Relaxed structures from a DFT study of F on Se's site in free-standing monolayer WSe2 (2H) under 2% biaxial compression

They can include metastable forms and reference structures, such as a clean host or a free molecule. Learned potentials proposed many of the starting structures, and made any amorphous part.

A slab (FSe71W36, charge +2, net moment 1 μB), relaxed in r2SCAN+rVV10:
108
Lattice="19.3992 0 0 -9.6996 16.8002 0 0 0 19" pbc="T T F"
Se -0.001 1.866 7.728
Se 3.244 1.885 7.807
Se 16.156 1.882 7.807
Se -1.635 4.667 7.808
Se 1.637 4.664 7.806
Se -8.093 15.848 7.807
Se 8.094 15.85 7.805
Se -4.849 15.866 7.846
Se 6.47 1.871 7.866
Se 9.7 1.871 7.88
Se 12.931 1.874 7.866
Se 4.857 4.671 7.862
Se 8.088 4.671 7.884
Se 11.314 4.667 7.884
Se 14.54 4.671 7.868
Se -3.24 7.464 7.865
Se -0.002 7.467 7.853
Se 3.242 7.466 7.868
Se 6.471 7.465 7.883
Se 9.698 7.466 7.89
Se 12.931 7.468 7.885
Se -4.855 10.263 7.88
Se -1.617 10.266 7.873
Se 1.62 10.264 7.871
Se 4.852 10.265 7.881
Se 8.086 10.263 7.883
Se 11.315 10.26 7.884
Se -6.469 13.061 7.865
Se -3.234 13.063 7.872
Se -0.001 13.067 7.874
Se 3.236 13.065 7.871
Se 6.472 13.059 7.867
Se 9.698 13.057 7.862
Se -1.614 15.87 7.871
Se 1.617 15.866 7.873
Se 4.848 15.867 7.855
W 0 0.026 9.447
W -1.596 2.787 9.448
W 1.592 2.785 9.448
W 3.203 0.018 9.506
W 16.202 0.017 9.509
W 4.834 2.799 9.544
W 14.571 2.794 9.547
W -3.22 5.585 9.546
W 0.004 5.561 9.509
W 3.219 5.582 9.545
W -8.09 14.013 9.543
W 8.09 14.022 9.544
W 6.454 0.001 9.551
W 9.703 0.002 9.566
W 12.941 0.01 9.554
W 8.076 2.802 9.569
W 11.323 2.797 9.571
W 6.462 5.595 9.57
W 9.703 5.599 9.58
W 12.933 5.6 9.572
W -4.843 8.394 9.57
W -1.62 8.388 9.553
W 1.616 8.387 9.553
W 4.852 8.395 9.57
W 8.081 8.402 9.58
W 11.316 8.397 9.58
W -6.471 11.206 9.569
W -3.236 11.196 9.565
W 0.005 11.196 9.563
W 3.232 11.201 9.566
W 6.471 11.2 9.57
W 9.701 11.204 9.57
W -4.858 14.009 9.551
W -1.621 14.004 9.562
W 1.621 13.998 9.563
W 4.861 14.004 9.553
F -0.002 1.866 10.655
Se 3.159 1.872 11.196
Se 6.442 1.864 11.245
Se 12.959 1.867 11.25
Se 16.245 1.871 11.2
Se -1.582 4.597 11.199
Se 1.585 4.594 11.201
Se 4.83 4.655 11.245
Se 14.568 4.656 11.244
Se -3.22 7.443 11.25
Se -0.001 7.423 11.224
Se 3.223 7.444 11.245
Se -1.613 10.255 11.249
Se -6.477 13.089 11.246
Se -3.244 13.073 11.248
Se 6.481 13.086 11.246
Se 9.699 13.089 11.244
Se -8.125 15.928 11.195
Se -4.888 15.888 11.224
Se -1.627 15.873 11.249
Se 4.887 15.889 11.222
Se 8.129 15.93 11.201
Se 9.698 1.866 11.259
Se 8.077 4.663 11.265
Se 11.323 4.66 11.267
Se 6.46 7.46 11.266
Se 9.698 7.467 11.272
Se 12.941 7.464 11.267
Se -4.851 10.267 11.259
Se 1.616 10.252 11.252
Se 4.848 10.267 11.258
Se 8.085 10.275 11.266
Se 11.317 10.273 11.265
Se -0.002 13.067 11.252
Se 3.245 13.075 11.252
Se 1.629 15.869 11.25

A slab (FSe71W36, charge +1), relaxed in r2SCAN+rVV10:
108
Lattice="19.3992 0 0 -9.6996 16.8002 0 0 0 19" pbc="T T F"
Se 0.001 1.866 7.727
Se 3.245 1.883 7.809
Se 16.156 1.883 7.809
Se -1.637 4.667 7.808
Se 1.637 4.667 7.809
Se -8.091 15.848 7.809
Se 8.093 15.848 7.809
Se 6.471 1.872 7.868
Se 9.7 1.871 7.882
Se 12.929 1.872 7.868
Se 4.859 4.671 7.866
Se 8.087 4.67 7.886
Se 11.313 4.67 7.886
Se 14.541 4.671 7.866
Se -3.241 7.467 7.867
Se 0 7.469 7.852
Se 3.241 7.467 7.868
Se 6.472 7.468 7.887
Se 9.7 7.466 7.894
Se 12.928 7.467 7.886
Se -4.853 10.264 7.882
Se -1.618 10.266 7.872
Se 1.62 10.267 7.872
Se 4.854 10.264 7.882
Se 8.085 10.261 7.887
Se 11.315 10.261 7.887
Se -6.469 13.059 7.868
Se -3.233 13.064 7.872
Se 0.001 13.066 7.875
Se 3.235 13.064 7.872
Se 6.47 13.059 7.868
Se 9.7 13.056 7.866
Se -4.846 15.864 7.852
Se -1.615 15.868 7.872
Se 1.616 15.868 7.872
Se 4.848 15.864 7.852
W 0.001 0.027 9.448
W -1.592 2.785 9.447
W 1.593 2.785 9.447
W 3.203 0.017 9.507
W 16.198 0.017 9.507
W 4.832 2.797 9.545
W 14.568 2.796 9.545
W -3.221 5.585 9.545
W 0 5.563 9.507
W 3.222 5.585 9.545
W -8.089 14.017 9.545
W 8.09 14.017 9.545
W 6.458 0.005 9.552
W 9.7 0.001 9.565
W 12.942 0.005 9.552
W 8.078 2.801 9.571
W 11.323 2.801 9.57
W 6.464 5.598 9.572
W 9.7 5.599 9.582
W 12.936 5.598 9.572
W -4.848 8.394 9.57
W -1.617 8.389 9.552
W 1.617 8.389 9.552
W 4.848 8.394 9.571
W 8.083 8.4 9.582
W 11.317 8.4 9.582
W -6.47 11.204 9.571
W -3.234 11.198 9.565
W 0 11.196 9.562
W 3.235 11.199 9.566
W 6.471 11.204 9.571
W 9.7 11.203 9.572
W -4.859 14.005 9.552
W -1.619 14.001 9.562
W 1.621 14.001 9.562
W 4.86 14.004 9.552
F 0.001 1.866 10.655
Se 3.158 1.872 11.196
Se 6.443 1.865 11.245
Se 12.958 1.865 11.245
Se 16.243 1.871 11.196
Se -1.583 4.598 11.196
Se 1.584 4.597 11.195
Se 4.831 4.655 11.243
Se 14.569 4.655 11.242
Se -3.22 7.445 11.245
Se 0 7.424 11.221
Se 3.221 7.446 11.245
Se -1.614 10.254 11.249
Se 1.615 10.255 11.249
Se -6.477 13.087 11.245
Se -3.242 13.073 11.248
Se 3.243 13.074 11.249
Se 6.478 13.087 11.246
Se 9.7 13.088 11.243
Se -8.125 15.93 11.196
Se -4.885 15.887 11.222
Se -1.627 15.87 11.249
Se 1.628 15.87 11.249
Se 4.887 15.887 11.221
Se 8.127 15.929 11.196
Se 9.7 1.865 11.258
Se 8.077 4.662 11.266
Se 11.324 4.662 11.266
Se 6.46 7.462 11.266
Se 9.7 7.466 11.273
Se 12.94 7.462 11.266
Se -4.848 10.267 11.258
Se 4.849 10.267 11.258
Se 8.083 10.274 11.267
Se 11.317 10.274 11.266
Se 0.001 13.066 11.25

A slab (FSe71W36, net moment 1 μB), relaxed in r2SCAN+rVV10:
108
Lattice="19.3992 0 0 -9.6996 16.8002 0 0 0 19" pbc="T T F"
Se -8.044 15.824 7.737
Se 8.043 15.823 7.736
Se 0.001 1.856 7.764
Se 3.219 1.898 7.832
Se 16.181 1.898 7.832
Se -1.628 4.663 7.831
Se 1.629 4.664 7.831
Se -6.453 13.046 7.835
Se 6.453 13.045 7.835
Se 9.7 13.044 7.826
Se -4.841 15.873 7.845
Se 4.841 15.872 7.845
Se 6.46 1.876 7.876
Se 9.7 1.872 7.887
Se 12.94 1.876 7.876
Se 4.852 4.667 7.872
Se 8.084 4.664 7.887
Se 11.317 4.664 7.887
Se 14.548 4.667 7.872
Se -3.235 7.465 7.863
Se 0 7.471 7.851
Se 3.236 7.466 7.863
Se 6.467 7.459 7.877
Se 9.7 7.456 7.881
Se 12.933 7.459 7.877
Se -4.846 10.258 7.866
Se -1.616 10.268 7.863
Se 1.616 10.268 7.863
Se 4.847 10.258 7.866
Se 8.08 10.251 7.86
Se 11.32 10.251 7.86
Se -3.227 13.066 7.858
Se 0 13.071 7.868
Se 3.227 13.066 7.858
Se -1.614 15.874 7.871
Se 1.614 15.874 7.871
W 9.698 16.735 9.345
W 3.198 0.011 9.494
W 16.201 0.01 9.493
W -1.563 2.797 9.494
W 1.565 2.798 9.493
W -3.223 5.596 9.549
W 0.001 5.585 9.522
W 3.224 5.596 9.549
W -1.615 8.396 9.548
W 1.616 8.396 9.548
W -6.467 11.2 9.546
W 6.468 11.2 9.545
W 9.7 11.195 9.537
W -8.078 14.007 9.495
W -4.858 14 9.532
W 4.858 14 9.532
W 8.078 14.007 9.495
W 6.458 0.003 9.552
W 9.7 0 9.567
W 12.942 0.003 9.552
W 4.822 2.799 9.556
W 8.075 2.799 9.574
W 11.325 2.799 9.574
W 14.579 2.798 9.556
W 6.462 5.596 9.57
W 9.7 5.596 9.576
W 12.939 5.596 9.57
W -4.846 8.396 9.56
W 4.847 8.396 9.56
W 8.082 8.397 9.564
W 11.318 8.397 9.564
W -3.233 11.201 9.552
W 0 11.2 9.553
W 3.234 11.201 9.552
W -1.619 14.003 9.555
W 1.62 14.003 9.555
F 0.002 2.171 10.82
Se 3.146 1.856 11.205
Se 6.437 1.863 11.248
Se 12.963 1.862 11.248
Se 16.254 1.855 11.205
Se -1.592 4.631 11.214
Se 1.594 4.632 11.214
Se 4.83 4.66 11.248
Se 14.571 4.659 11.248
Se 0 7.446 11.227
Se -3.223 7.46 11.243
Se 3.224 7.46 11.243
Se -4.852 10.272 11.241
Se -1.617 10.264 11.24
Se 1.617 10.264 11.239
Se 4.853 10.272 11.241
Se 8.086 10.277 11.239
Se 11.314 10.277 11.239
Se -6.487 13.088 11.217
Se -3.247 13.075 11.235
Se 0 13.068 11.242
Se 3.248 13.074 11.235
Se 6.487 13.087 11.217
Se 9.7 13.089 11.191
Se -8.149 15.925 11.152
Se -4.895 15.879 11.207
Se -1.629 15.868 11.247
Se 1.629 15.867 11.247
Se 4.895 15.878 11.207
Se 8.148 15.924 11.153
Se 9.7 1.864 11.259
Se 8.076 4.664 11.264
Se 11.324 4.664 11.264
Se 6.461 7.468 11.254
Se 9.7 7.47 11.257
Se 12.939 7.468 11.255

A slab (FSe71W36, net moment 1 μB), relaxed in r2SCAN+rVV10:
108
Lattice="19.3992 0 0 -9.6996 16.8002 0 0 0 19" pbc="T T F"
Se 16.107 1.854 7.737
Se -1.636 4.723 7.738
Se -0.011 1.873 7.762
Se 3.234 1.879 7.83
Se 12.907 1.866 7.836
Se 1.635 4.639 7.831
Se 14.529 4.678 7.828
Se -3.246 7.489 7.836
Se 0.008 7.472 7.845
Se -8.093 15.859 7.83
Se 4.849 15.857 7.845
Se 8.116 15.864 7.831
Se 6.466 1.87 7.862
Se 9.69 1.868 7.866
Se 4.85 4.668 7.871
Se 8.076 4.671 7.877
Se 11.3 4.672 7.861
Se 3.237 7.457 7.875
Se 6.464 7.468 7.886
Se 9.69 7.472 7.881
Se 12.92 7.477 7.861
Se -4.856 10.274 7.866
Se -1.615 10.272 7.859
Se 1.623 10.266 7.871
Se 4.854 10.264 7.886
Se 8.08 10.268 7.886
Se 11.309 10.271 7.877
Se -6.47 13.065 7.862
Se -3.233 13.067 7.863
Se 0.003 13.065 7.868
Se 3.237 13.061 7.871
Se 6.477 13.068 7.875
Se 9.698 13.065 7.87
Se -4.847 15.865 7.85
Se -1.617 15.866 7.863
Se 1.612 15.862 7.859
W 17.726 2.832 9.345
W 0.022 0.048 9.493
W 3.219 0.008 9.521
W 6.461 0.002 9.547
W 12.936 0.007 9.533
W 16.191 0.025 9.493
W 1.586 2.756 9.493
W 4.84 2.794 9.548
W 11.316 2.801 9.546
W 14.552 2.792 9.496
W -3.226 5.601 9.496
W -0.009 5.565 9.494
W 12.927 5.603 9.538
W -1.622 8.393 9.533
W 14.548 8.399 9.546
W -8.083 14.011 9.548
W -4.854 14.003 9.547
W 9.7 0 9.552
W 8.076 2.799 9.559
W 3.217 5.576 9.555
W 6.46 5.597 9.569
W 9.695 5.6 9.564
W 1.614 8.391 9.552
W 4.844 8.393 9.573
W 8.079 8.402 9.575
W 11.314 8.403 9.564
W -6.469 11.206 9.559
W -3.233 11.2 9.552
W 0 11.196 9.555
W 3.233 11.2 9.566
W 6.469 11.208 9.573
W 9.698 11.207 9.569
W -1.618 14 9.553
W 1.62 14.001 9.555
W 4.856 14.006 9.552
W 8.095 14.026 9.555
F 0.261 1.716 10.821
Se 3.19 1.864 11.212
Se 6.454 1.862 11.242
Se 9.704 1.866 11.241
Se 12.96 1.874 11.218
Se 16.249 1.894 11.153
Se -1.599 4.58 11.153
Se 1.563 4.597 11.205
Se 4.832 4.652 11.247
Se 11.325 4.664 11.24
Se 14.568 4.655 11.193
Se -3.226 7.439 11.218
Se -0.013 7.422 11.208
Se 3.214 7.443 11.247
Se 12.939 7.459 11.24
Se -4.847 10.263 11.241
Se -1.618 10.251 11.235
Se 1.61 10.256 11.247
Se -6.469 13.079 11.242
Se -3.237 13.068 11.239
Se 0 13.066 11.242
Se 3.239 13.077 11.247
Se 6.477 13.094 11.247
Se 9.703 13.089 11.247
Se -8.103 15.905 11.212
Se -4.869 15.878 11.226
Se -1.62 15.869 11.239
Se 1.629 15.875 11.235
Se 4.881 15.899 11.208
Se 8.116 15.948 11.204
Se 8.08 4.661 11.254
Se 6.46 7.462 11.263
Se 9.701 7.465 11.257
Se 4.847 10.268 11.258
Se 8.083 10.275 11.263
Se 11.319 10.272 11.254

A slab (FSe71W36, charge +1), relaxed in HSE06:
108
Lattice="19.3288 0 0 -9.6644 16.7392 0 0 0 19" pbc="T T F"
Se 0 1.86 7.743
Se 3.23 1.877 7.817
Se 16.099 1.877 7.816
Se -1.63 4.649 7.817
Se 1.63 4.648 7.817
Se -8.064 15.793 7.817
Se 8.065 15.793 7.817
Se 6.446 1.865 7.868
Se 9.664 1.864 7.879
Se 12.883 1.865 7.867
Se 4.839 4.654 7.866
Se 8.056 4.653 7.881
Se 11.272 4.653 7.881
Se 14.489 4.654 7.866
Se -3.228 7.439 7.868
Se 0 7.44 7.856
Se 3.228 7.439 7.868
Se 6.447 7.44 7.882
Se 9.664 7.439 7.887
Se 12.882 7.44 7.881
Se -4.836 10.227 7.879
Se -1.613 10.229 7.871
Se 1.613 10.229 7.872
Se 4.836 10.228 7.879
Se 8.055 10.225 7.881
Se 11.274 10.225 7.881
Se -6.446 13.014 7.867
Se -3.223 13.017 7.871
Se 0 13.019 7.874
Se 3.223 13.018 7.871
Se 6.446 13.014 7.868
Se 9.664 13.011 7.866
Se -4.831 15.809 7.855
Se -1.61 15.811 7.871
Se 1.61 15.811 7.871
Se 4.832 15.809 7.856
W 0 0.025 9.456
W 3.191 0.017 9.511
W 6.434 0.005 9.548
W 12.894 0.005 9.549
W 16.138 0.018 9.511
W -1.589 2.777 9.456
W 1.589 2.777 9.456
W 4.815 2.787 9.543
W 14.513 2.787 9.543
W 0 5.544 9.511
W -3.211 5.566 9.543
W 3.21 5.566 9.543
W -1.612 8.359 9.549
W 1.611 8.359 9.549
W -8.06 13.965 9.543
W -4.841 13.954 9.548
W 4.841 13.954 9.549
W 8.06 13.965 9.543
W 9.664 0.001 9.559
W 8.048 2.791 9.563
W 11.28 2.791 9.563
W 6.441 5.578 9.564
W 9.664 5.579 9.571
W 12.888 5.578 9.564
W 4.831 8.364 9.563
W 8.053 8.37 9.571
W 11.276 8.37 9.571
W 14.498 8.364 9.563
W -6.447 11.163 9.563
W -3.223 11.158 9.559
W 0 11.155 9.557
W 3.223 11.159 9.559
W 6.447 11.163 9.563
W 9.664 11.162 9.564
W -1.614 13.951 9.556
W 1.614 13.951 9.557
F 0.001 1.86 10.659
Se 3.154 1.866 11.195
Se 6.422 1.86 11.237
Se 9.664 1.859 11.246
Se 12.906 1.86 11.237
Se 16.175 1.866 11.196
Se -1.583 4.589 11.196
Se 1.582 4.588 11.196
Se 4.817 4.641 11.235
Se 14.511 4.641 11.235
Se -3.212 7.422 11.237
Se 0 7.402 11.217
Se 3.211 7.422 11.238
Se -4.832 10.23 11.246
Se -1.61 10.219 11.239
Se 1.609 10.219 11.239
Se 4.832 10.23 11.246
Se -6.453 13.037 11.237
Se -3.23 13.025 11.239
Se 0 13.019 11.24
Se 3.23 13.026 11.239
Se 6.453 13.037 11.237
Se 9.665 13.037 11.235
Se -4.864 15.828 11.217
Se -1.62 15.813 11.239
Se 1.62 15.813 11.239
Se 4.865 15.828 11.216
Se -8.092 15.865 11.195
Se 8.093 15.865 11.196
Se 8.048 4.647 11.253
Se 11.28 4.647 11.253
Se 6.438 7.436 11.253
Se 9.664 7.439 11.257
Se 12.891 7.436 11.253
Se 8.054 10.235 11.253
Se 11.275 10.235 11.253

A slab (FSe71W36, charge -1), relaxed in r2SCAN+rVV10:
108
Lattice="19.3992 0 0 -9.6996 16.8002 0 0 0 19" pbc="T T F"
Se 0.002 1.868 7.658
Se -8.07 15.841 7.814
Se 8.072 15.84 7.811
Se 3.196 1.91 7.92
Se 12.947 1.879 7.949
Se 16.205 1.911 7.919
Se 4.857 4.668 7.944
Se 14.543 4.669 7.944
Se -3.231 7.46 7.935
Se 0 7.459 7.921
Se 3.232 7.46 7.935
Se -4.848 10.257 7.941
Se -1.616 10.262 7.94
Se 1.616 10.262 7.939
Se 4.848 10.257 7.94
Se 8.08 10.251 7.937
Se 11.32 10.251 7.937
Se 9.7 13.042 7.891
Se -6.458 13.052 7.904
Se -3.228 13.065 7.93
Se 0 13.069 7.937
Se 3.228 13.065 7.929
Se 6.458 13.052 7.903
Se -4.841 15.874 7.902
Se -1.615 15.876 7.944
Se 1.615 15.876 7.943
Se 4.841 15.874 7.899
Se 6.453 1.878 7.95
Se 9.7 1.875 7.964
Se -1.623 4.616 7.95
Se 1.623 4.617 7.95
Se 8.084 4.665 7.968
Se 11.316 4.665 7.968
Se 6.467 7.459 7.959
Se 9.7 7.457 7.962
Se 12.934 7.459 7.959
W -0.002 0.081 9.383
W 3.202 0.001 9.549
W 16.198 0 9.546
W 6.45 0.001 9.621
W 9.7 0.002 9.639
W 12.95 0.001 9.62
W -1.429 2.678 9.567
W 1.431 2.683 9.57
W 4.828 2.816 9.632
W 14.572 2.816 9.631
W 0 5.592 9.604
W 3.248 5.599 9.625
W 16.152 5.599 9.625
W -4.839 8.395 9.637
W -1.611 8.388 9.624
W 1.611 8.388 9.623
W 4.84 8.396 9.636
W 8.082 8.399 9.643
W 11.318 8.399 9.643
W -6.468 11.207 9.618
W -3.235 11.201 9.624
W 0 11.201 9.625
W 3.235 11.201 9.623
W 6.468 11.207 9.617
W 9.7 11.201 9.61
W -4.86 14.008 9.599
W -1.619 14.002 9.624
W 1.619 14.002 9.623
W 4.86 14.008 9.597
W 8.091 14.009 9.558
W 11.308 14.009 9.559
W 8.072 2.796 9.651
W 11.329 2.795 9.651
W 6.46 5.595 9.65
W 9.7 5.597 9.658
W 12.94 5.594 9.65
F 0.012 2.281 11.217
Se -8.174 15.961 11.193
Se 8.172 15.961 11.193
Se 16.286 1.848 11.26
Se 3.116 1.851 11.261
Se 6.429 1.858 11.323
Se 9.701 1.862 11.334
Se 12.972 1.857 11.322
Se -1.591 4.591 11.257
Se 1.592 4.595 11.257
Se 4.83 4.659 11.334
Se 8.076 4.661 11.342
Se 11.325 4.661 11.342
Se 14.57 4.658 11.334
Se 0 7.439 11.31
Se -3.218 7.455 11.324
Se 3.218 7.456 11.323
Se 6.459 7.47 11.331
Se 9.7 7.473 11.337
Se 12.941 7.47 11.332
Se -4.853 10.276 11.314
Se -1.616 10.262 11.309
Se 1.617 10.262 11.309
Se 4.853 10.276 11.312
Se 8.085 10.285 11.313
Se 11.314 10.284 11.313
Se -6.493 13.103 11.283
Se -3.251 13.078 11.302
Se 0.001 13.069 11.312
Se 3.252 13.078 11.3
Se 6.493 13.103 11.282
Se 9.699 13.099 11.264
Se -4.905 15.882 11.276
Se -1.632 15.867 11.315
Se 1.633 15.867 11.314
Se 4.906 15.883 11.274

A slab (FSe71W36, charge -2, net moment 1 μB), relaxed in r2SCAN+rVV10:
108
Lattice="19.3992 0 0 -9.6996 16.8002 0 0 0 19" pbc="T T F"
Se 0.001 1.837 7.638
Se -8.055 15.832 7.811
Se 8.056 15.831 7.81
Se 0 7.45 7.944
Se 9.7 13.041 7.898
Se -6.453 13.051 7.918
Se -3.225 13.065 7.946
Se 3.226 13.065 7.946
Se 6.454 13.05 7.917
Se -4.839 15.879 7.919
Se 4.84 15.879 7.918
Se 3.18 1.935 7.964
Se 6.46 1.874 7.957
Se 9.7 1.875 7.986
Se 12.941 1.875 7.956
Se 16.221 1.935 7.963
Se -1.627 4.62 7.975
Se 1.628 4.621 7.974
Se 4.86 4.669 7.97
Se 8.085 4.664 7.989
Se 11.315 4.664 7.988
Se 14.54 4.669 7.97
Se -3.226 7.458 7.952
Se 3.227 7.458 7.952
Se 6.467 7.459 7.978
Se 9.7 7.455 7.981
Se 12.933 7.459 7.978
Se -4.846 10.253 7.962
Se -1.614 10.26 7.96
Se 1.615 10.259 7.96
Se 4.847 10.253 7.962
Se 8.08 10.252 7.953
Se 11.321 10.252 7.953
Se 0 13.066 7.955
Se -1.613 15.875 7.962
Se 1.614 15.875 7.962
W 0 0.045 9.376
W 3.197 -0.001 9.56
W 6.453 0.006 9.64
W 12.947 0.006 9.639
W -1.357 2.69 9.594
W 1.359 2.692 9.593
W 0.001 5.591 9.632
W 3.257 5.607 9.649
W 16.143 5.607 9.649
W -1.609 8.386 9.646
W 1.61 8.386 9.646
W -6.468 11.208 9.634
W -3.233 11.202 9.642
W 0 11.2 9.645
W 3.234 11.202 9.642
W 6.469 11.208 9.634
W 9.7 11.202 9.624
W -8.089 14.009 9.568
W -4.857 14.01 9.613
W -1.617 14.001 9.642
W 1.618 14.001 9.642
W 4.857 14.01 9.612
W 8.09 14.009 9.567
W 6.504 16.798 9.559
W 9.7 -0.001 9.659
W 4.859 2.812 9.652
W 8.068 2.79 9.671
W 11.332 2.79 9.671
W 14.541 2.812 9.652
W 6.464 5.597 9.671
W 9.7 5.595 9.678
W 12.936 5.597 9.671
W -4.835 8.391 9.656
W 4.836 8.391 9.656
W 8.084 8.402 9.661
W 11.316 8.402 9.661
Se -8.174 15.958 11.201
Se 8.175 15.958 11.202
Se 3.104 1.869 11.259
Se 16.296 1.868 11.259
F 0.002 2.29 11.285
Se -1.6 4.606 11.296
Se 1.601 4.607 11.296
Se 0.001 7.435 11.336
Se -4.854 10.275 11.329
Se -1.616 10.263 11.33
Se 1.618 10.263 11.33
Se 4.854 10.275 11.328
Se 8.086 10.288 11.328
Se 11.314 10.288 11.329
Se -6.493 13.106 11.296
Se -3.251 13.08 11.319
Se 0.001 13.068 11.332
Se 3.252 13.08 11.319
Se 6.494 13.106 11.295
Se 9.7 13.102 11.274
Se -4.909 15.887 11.288
Se -1.633 15.866 11.334
Se 1.634 15.867 11.334
Se 4.91 15.887 11.287
Se 6.437 1.851 11.356
Se 9.7 1.86 11.352
Se 12.964 1.851 11.356
Se 4.837 4.658 11.351
Se 8.078 4.661 11.362
Se 11.322 4.66 11.362
Se 14.563 4.658 11.351
Se -3.216 7.456 11.351
Se 3.217 7.457 11.351
Se 6.462 7.472 11.351
Se 9.7 7.473 11.355
Se 12.938 7.472 11.351

A slab (FSe71W36, charge +1), relaxed in HSE06:
108
Lattice="19.3288 0 0 -9.6644 16.7392 0 0 0 19" pbc="T T F"
Se 0 1.863 7.741
Se 3.231 1.88 7.815
Se 16.099 1.88 7.815
Se -1.63 4.651 7.816
Se 1.631 4.651 7.816
Se -8.064 15.796 7.814
Se 8.064 15.796 7.814
Se 6.447 1.869 7.867
Se 9.665 1.867 7.879
Se 12.883 1.869 7.867
Se 4.84 4.657 7.866
Se 8.057 4.655 7.882
Se 11.272 4.655 7.882
Se 14.489 4.657 7.866
Se -3.228 7.442 7.868
Se 0 7.442 7.856
Se 3.228 7.442 7.868
Se 6.447 7.443 7.882
Se 9.665 7.442 7.887
Se 12.882 7.443 7.882
Se -4.835 10.23 7.879
Se -1.612 10.231 7.871
Se 1.613 10.231 7.871
Se 4.836 10.23 7.879
Se 8.055 10.228 7.88
Se 11.274 10.228 7.88
Se -6.446 13.016 7.866
Se -3.222 13.02 7.87
Se 0 13.021 7.873
Se 3.223 13.02 7.87
Se 6.446 13.016 7.865
Se 9.665 13.013 7.864
Se -4.831 15.812 7.854
Se -1.61 15.814 7.87
Se 1.61 15.814 7.87
Se 4.831 15.812 7.854
W 0 0.028 9.453
W 3.191 0.02 9.51
W 6.435 0.008 9.548
W 12.895 0.008 9.548
W 16.138 0.02 9.509
W -1.589 2.78 9.455
W 1.589 2.78 9.455
W 4.816 2.79 9.543
W 14.514 2.79 9.543
W 0 5.546 9.512
W -3.211 5.569 9.544
W 3.211 5.569 9.544
W -1.611 8.362 9.55
W 1.611 8.362 9.55
W -8.06 13.968 9.541
W -4.841 13.957 9.548
W 4.842 13.957 9.547
W 8.06 13.968 9.541
W 9.665 0.004 9.559
W 8.048 2.794 9.564
W 11.281 2.794 9.564
W 6.441 5.581 9.565
W 9.665 5.581 9.572
W 12.888 5.581 9.565
W -4.831 8.367 9.564
W 4.831 8.366 9.564
W 8.053 8.373 9.572
W 11.276 8.373 9.572
W -6.447 11.166 9.563
W -3.222 11.161 9.559
W 0 11.158 9.557
W 3.223 11.161 9.559
W 6.447 11.166 9.562
W 9.665 11.164 9.563
W -1.614 13.954 9.556
W 1.614 13.954 9.556
F 0 1.862 10.656
Se 3.154 1.868 11.196
Se 6.422 1.862 11.238
Se 9.665 1.861 11.247
Se 12.907 1.862 11.238
Se 16.175 1.868 11.196
Se -1.582 4.59 11.197
Se 1.582 4.59 11.197
Se 4.817 4.643 11.236
Se 14.512 4.643 11.236
Se -3.211 7.424 11.239
Se 0 7.404 11.218
Se 3.211 7.424 11.239
Se -4.832 10.233 11.247
Se -1.609 10.222 11.24
Se 1.61 10.222 11.24
Se 4.832 10.233 11.247
Se -6.454 13.04 11.236
Se -3.23 13.028 11.239
Se 0 13.022 11.241
Se 3.23 13.029 11.239
Se 6.454 13.04 11.236
Se 9.665 13.04 11.234
Se -4.865 15.831 11.216
Se -1.62 15.815 11.24
Se 1.621 15.815 11.24
Se 4.865 15.831 11.216
Se -8.093 15.867 11.194
Se 8.094 15.867 11.194
Se 8.049 4.649 11.255
Se 11.281 4.649 11.255
Se 6.438 7.439 11.254
Se 9.665 7.442 11.259
Se 12.891 7.439 11.254
Se 8.054 10.239 11.253
Se 11.275 10.239 11.253
